Computed values

ScInAl$_2$O$_6$ (R3) / DFT (PBEsol) (remark: doubtful: it includes the strain energy of another functional's geometry) / energy of mixing from ScAlO3 and InAlO3 in the R3c structure 4.789 meV/atom